Calculated properties

r2SCAN+SOC run on Nb2WCN2 (11-20) (#187), film 4.4 angstroms in thickness (remark: doubtful: it includes the strain energy of another functional's geometry) finished: surface energy γ = 3.02 J/m²
HSE06 run on Sr2IrGaO6 (#12) finished: density of states within about 0.4 eV of the Fermi energy = 0.033 states/eV per atom, electron spin polarization in an energy window around EF = -97.40 %, largest atomic spin magnetic moment = 1.040 Bohr magnetons
r2SCAN run on Sr3Ga2Sn3 (#11), Sn-site Zn (Zn(Sn)) (9-fold site), site fraction 1/12 finished: ΔE_sub = 0.81 eV
EAM (force field) run on PdFe3CuNi2 (P1) finished: Debye temperature (elastic) = 298.5 K
r2SCAN run on CdCo2F6 (P-31m), (10-11) surface, 13.2 Å film finished: ionization potential = 5.84 eV
TM run on AlIn2Se3 (P1) finished: effective mass of electrons = 0.16 m0
rVV10 run on W3ZrS6Te2 (Imm2) finished: E_f = -0.76 eV/atom
WC run on SiC (010) (#8), film 4.4 angstroms in thickness finished: CBM depth below vacuum = 4.86 eV [observed: SiC (phase not stated): electron affinity = 4 eV]